[r2SCAN-D4//ωB97X-D3(BJ)] electron-impact dissociative attachment of GeHFCl gas forming GeFCl and H⁻ (remark: not checked against measurements): minimum energy thermochemically required for the reaction at 0 K = 0.61 eV
[ωB97M(2)//PBE0-D3(BJ)] gas-phase reaction SiF3(NMe2) → SiHF3 + MeN=CH2 (remark: not checked against measurements): one-step activation enthalpy at 298 K = 332.0 kJ/mol
[r2SCAN+rVV10] fluorinated α-Al2O3(0001) with 10.2×10¹⁴ F/cm², reaction Al(CH3)* + F* + Al(CH3)3(g) → Al(CH3)2* + AlF(CH3)2(g) at a top Al atom (originally bonded to 3 F and 3 O), after surface restructuring, in a cell of 1.37 nm² (remark: not checked against measurements; a state may be metastable; the starting site has a lower form; the surface has many rebuilt forms, and lower ones may exist): reaction energy ΔE for taking up the ligand = 1.03 eV
[transition-state theory on HSE06-D3(BJ)//r2SCAN+rVV10 with a ωB97M-V cluster correction] Ge(100)-(2×1):Cl with one Cl per dimer atom, etch step (*Ge)2(*GeCl)GeCl + HF(g) → (*Ge)2(*GeCl)GeF + HCl(g) (HF replacing Cl), lateral cell size: 1.28 nm² (remark: r2SCAN+rVV10 missed its lab check on barriers): log10(r/s⁻¹) for barrier crossing per vacant site from the gas at 1 Torr and 25 °C = -11.4, log10(r/s⁻¹) for barrier crossing per vacant site from the gas at 1 Torr and 250 °C = -5.3, log10(r/s⁻¹) for barrier crossing per vacant site from the gas at 1 Torr and 600 °C = -2.0, log10 of the rate constant in s⁻¹ for passage from the adsorbed state through the TS at 25 °C = -5.2, log10 of the rate constant in s⁻¹ for passage from the adsorbed state through the TS at 250 °C = 2.5
[r2SCAN+rVV10] Pca2₁ HfO2 with 6.25% B on cation sites, compensated by vacancies on 1.56% of O sites, fully relaxed, single Hf30B2O63 SQS (remark: not checked against measurements): isotropic aggregate bulk modulus, (KV + KR)/2 = 208 GPa, arithmetic mean of the Voigt and Reuss shear moduli = 102 GPa
[r2SCAN with a full core hole] underdense amorphous InGaZnO4 of density 5.53 g/cm³, O atom (neighbours Ga at 1.87 Å (which has 4 O), In at 2.15 Å (5 O), In at 2.19 Å (5 O); 2.86 Å from the defect) at an O vacancy (charge 0; the missing O was bonded to 3 In; nearest metals In at 1.8 Å, In at 2.3 Å, In at 2.3 Å, Ga at 3.6 Å and Zn at 3.6 Å) (remark: such values missed their lab check; a learned potential made the glass): shift in the O K-edge absorption threshold with respect to the same atom without the defect = -0.40 eV, shift in the center of gravity of the O K-edge absorption relative to the same atom without the defect = 0.06 eV
[PBEsol ΔSCF on r2SCAN+rVV10 geometries] gaseous triethylphosphine (PEt3), P atom (bonded to 3 C), free molecule: P 2p3/2 core-electron binding energy (CEBE) relative to vacuum after calibration to a single measured line = 135.40 eV, XPS chemical shift of P 2p3/2 vs. P bonded to 3 H in PH3(g) = -1.64 eV
[LAK on r2SCAN geometries] amorphous phase of In-Ga-Zn-O with 1:1:4 cation stoichiometry, Ga atom (bonded to 4 O; 3.86 Å from the defect) at interstitial H (charge -1; as H on metal; nearest metals Zn at 1.6 Å, Zn at 1.9 Å, Zn at 2.6 Å, Zn at 2.8 Å and Zn at 2.9 Å) (remark: such values missed their lab check; a learned potential made the glass; usually not the lowest form at this charge; includes a lasting rearrangement of the glass): ⁷¹Ga C_Q = -21.7 MHz
[r2SCAN+rVV10] uncovered monoclinic HfO2 (-111), etch step *HfBr + HBr(g) → *HfBr-Br + H (on 1 O) (HBr splitting its H-Br bond; once the site has reacted with 1 HBr), in-plane supercell area: 1.31 nm2 (remark: other bonds change too; the product isn't quite the equation's): ZPE(product) − ZPE(separated reactants) = 0.14 eV
[rev-vdW-DF2//r2SCAN+rVV10] amorphous Si2N2O with 1.7 NH2, 3.4 OH and 3.4 NH per nm², reaction O-H* + Ge2H6 → O-GeH3* + GeH4, 1.18 nm² cell (remark: not checked against measurements; its edge-sharing tetrahedra may be unusually reactive; one patch of a glass that a learned potential made; the slab has a lower form): adsorbed-product state energy with respect to the isolated reactants = -0.19 eV, energy of the separated products relative to the separated reactants = 0.04 eV, byproduct desorption energy, E_des = 0.22 eV
[PBEsol ΔSCF on r2SCAN geometries] metal–insulator–metal stack of o-Hf0.5Zr0.5O2 with W(001) as both electrodes, mean line of the regular O atoms 3 to 5.5 Å from the metal in the orthorhombic Hf0.5Zr0.5O2 in a stack (remark: one small model of the interface; the oxide's binding energies are probably too high): O 1s BE (vs. EF, calibrated to one measured line) = 531.21 eV
[DLPNO-CCSD(T)/CBS//B3LYP-D4 plus ωB97M-V/SMD solvation] the aqueous reaction HF + Si(OH)(NHSiH3)3 → SiH3(NH2) + SiF(OH)(NHSiH3)2, undissociated molecules at 1 mol/L in pure water, no explicit solvent (remark: checked against only a few measurements; the continuum hydrates HF too weakly): Gibbs free energy of reaction at 25 °C = -74.7 kJ/mol